First-principles data

1. Ge–O bond-breaking reaction in aqueous HF₂⁻ etching of SiGe oxide, modeled by the Ge(OH)F₂-OSiH₃ cluster, associative attack at 1 molar etchant, with 3 more water molecules included explicitly: r2SCAN-D4/SMD//B3LYP-D4 (remark: this method missed its lab check) ΔG‡ at 25 °C (maximum rise in G from the reactants or any prior on- or off-path minimum) 46.8 kJ/mol, lg(k/s⁻¹) per bond from Eyring theory at 25 °C and c(etchant) = 1 mol/L 4.6
2. saddle point for the gas-phase Ti(CH₃)Cl₃ + H → Ti(CH₂)Cl₃ + H₂ abstraction reaction, on the doublet potential energy surface: ωB97X-D3(BJ) imaginary frequency magnitude 1468 cm^-1, q_Hirshfeld (first reactant fragment) -0.03 e, net spin population (α − β) on the first reactant moiety 0.56
3. prereaction complex for gas-phase formation of Al(CH₃S)Cl₂ and HCl from AlCl₃ and CH₃SH by protonolysis, singlet spin state: PW6B95-D3(BJ)//ωB97X-D3(BJ) (remark: not checked against measurements) H − H(separated reactants) at 298 K -100.4 kJ/mol
4. hydroxylated monoclinic HfO2(-111), with 2.3 terminal OH and 2.3 bridging OH per nm², band of the Hf-F stretch of F bonded to Hf and W (mixed with the symmetric Hf-O stretch of OH bonded to two Hf; the higher in wavenumber of 2 such; 2 modes per cell) at the reacting site after the step O-H* + WF6 → O-WF5* + HF, 1.3 nm² cell: r2SCAN+rVV10 (remark: such values missed their lab check in r2SCAN+rVV10; other bonds also changed, which the equation doesn't show; the product may have lower forms; less sure, as it couples to atoms that were held) harmonic vibrational frequency of the band's lowest mode 487 cm^-1, upper end of the band's harmonic frequency range 499 cm^-1
5. Ge (Fd-3m), interstitial copper atom at a 90° Shockley partial dislocation, Burgers vector 1/6⟨112⟩, line along ⟨110⟩, glide plane (111), core structure: glide set, with the single-period reconstruction, one defect per 16.1 Å of line: HSE06 on r2SCAN geometries (remark: not checked against measurements; an electronic state is unsure) equilibrium charge state q at the dislocation core for E_F = E_VBM + E_g/2 -1 e, equilibrium charge state q in the bulk for E_F = E_VBM + E_g/2 1 e, ε(+1/-1) − E_VBM,bulk at the core 0.30 eV
6. a-InGaZnO₄:O_i, at a site where it rests at charge 0 as a peroxide ion, with O bonded to Ga at 1.86 Å, and O bonded to Zn at 2.01 Å, In at 2.15 Å: r²SCAN (remark: a learned potential made the glass; not checked against measurements, and a related check on crystals missed; a single hole may be bound too weakly; one site in one model; includes a lasting rearrangement of the glass; a lower form of another sort isn't counted) (2-/-) thermodynamic transition level below the conduction band edge 1.34 eV, (2-/-) thermodynamic transition level above the valence band edge 0.11 eV
7. gaseous WF6(thf), name: hexafluoro(tetrahydrofuran)tungsten: B2GP-PLYP-D3(BJ)//ωB97X-D3(BJ) (remark: not checked against measurements) vertical IP 11.12 eV, adiabatic ionisation potential (AIP) for forming the cation as weakly bound fragments 9.33 eV, E(neutral) − E(anion) with both at the neutral equilibrium geometry 1.53 eV, electron affinity (adiabatic, anion in loosely held pieces) 3.06 eV, vertical detachment energy of the anion (weakly bound fragments) 3.75 eV
8. uncovered (0001) face of cobalt, Co atom (bonded to 2 C, and to 4 Co of the surface) of intact adsorbed CoCp2, coverage = 1.19/nm2: PBEsol ΔSCF on r2SCAN+rVV10 geometries (remark: its lab check passed, but had no case like this; partly dissociated, with a bond stretched by over 18%; at best metastable, as a reacted form is lower; about the mean of a spin-split line; less sure for a transition metal in a compound) binding energy offset of the cobalt 2p3/2 photoemission peak from the substrate's own peak -0.64 eV
9. ordered AlSb₀.₇₅As₀.₂₅ (P-43m), manganese at an interstitial site, alloy with an ordered atomic arrangement: DD-RSH-CAM (remark: a lower state may be missing; spin-orbit coupling matters here, and is left out; a less sure level; less sure for a partly filled d or f shell; this method missed its lab check) (+/2+) thermodynamic transition level above the valence band edge 0.89 eV, (+/2+) thermodynamic transition level below the conduction band edge 0.59 eV
10. amorphous In-Ga oxide (In:Ga = 3:1), In atom (bonded to 6 O; 3.62 Å from the defect) at interstitial H (charge +1; as a hydroxyl; nearest metals In at 2.5 Å, In at 2.7 Å, In at 2.9 Å, In at 3.0 Å and In at 3.1 Å): HSE06 on r2SCAN geometries (remark: such values missed their lab check, which had only other elements; a learned potential made the glass) nuclear quadrupole interaction constant C_Q(¹¹⁵In) 165 MHz
11. Al₂SiO₅ in the amorphous state, one Kr atom: PBE0-D3(BJ) on r2SCAN+rVV10 geometries (remark: not checked against measurements; a learned potential made the glass; in some cells one of the path's saddles is unconfirmed, so the barrier may be too low) median permeation barrier over 5 cells (highest point on the lowest-barrier path through the glass, relative to the free gas) 3.43 eV
12. diffusion of the pair of substitutional Co and a vacancy on Si sites along the (114)[1-10] symmetric tilt grain boundary in C11b MoSi2: GGA-PBEsol (remark: not checked against measurements) [1-10] migration barrier 2.05 eV, lowest-direction migration energy relative to bulk 1.48 eV
13. bare MnO(100), reaction Mn* + AlCl3(g) → [1 Al in Mn's place, with 1 Cl adsorbed]* + MnCl2(g) at a top Mn atom (originally bonded to 5 O), 1.35 nm² cell: rev-vdW-DF2//r2SCAN+rVV10 (remark: not checked against measurements) ΔE_conv -1.13 eV
14. AlMe2(OiPr) adsorbed on bare TiN(111), ending in Ti, coverage 1.08 per nm², reacted: split into AlC5H12O (on Ti) and H (on Ti), 1 C-H bond opened: rev-vdW-DF2 (remark: the same calculation in r2SCAN+rVV10 missed its lab check; counts from the monomer, though the vapour can be largely dimers; other products may be lower) reaction energy for chemisorption from the gas, with reaction at the surface (negative = exothermic) -5.00 eV
15. clean Re(0001) single-crystal surface, ordered monolayer of the thiol C10H5F17S (R-SH → RS* + ½ H2, R = 1H,1H,2H,2H-perfluorodecyl), areal density 3.05 nm⁻², 1-molecule supercell: r2SCAN+rVV10 on rev-vdW-DF2 geometries (remark: not checked against measurements) average reaction energy per adsorbate (uncoated surface and gas as reference, negative = favourable) -3.22 eV, work function of the unfunctionalized surface 5.17 eV
16. defect complex V_O + 2 F near the heterointerface of a monoclinic HfO₂(001) film on amorphous SiO₂, at a depth of 0.5 Å in monoclinic HfO₂ from interface 2: HSE (remark: one site in one model; includes a wider rearrangement of the stack; not checked against measurements) passivation reaction energy (negative if exothermic) exchanging atoms with F2 molecules (Fermi level at mid-gap of monoclinic HfO2) -10.05 eV, passivation reaction energy (negative if exothermic) from 2 HF, releasing H2 (Fermi level at mid-gap of monoclinic HfO2) -4.24 eV